1. monoclinic LiAgF2 (C2/m, no. 12): r²SCAN net spin moment 0.00 μB per atom
2. Cs2Ba(SeO3)2 (R-3m): r²SCAN net spin moment 0.00 μB per atom